First-principles data

crystal; space group; case; method; remark; result
SiC; P6_3mc, #186; quadruple Shockley stacking fault (4,4) on (0001), polytype 4H (Ramsdell), Zhdanov stacking sequence running towards the Si face; r2SCAN with an RPA correction; not checked against measurements; fault energy per unit area -12.5 mJ/m²
Si; -; C at an interstitial site, ground-state configuration along the migration path; r²SCAN; this method missed its lab check; relaxation volume of the defect with charge 0 7.9 Å³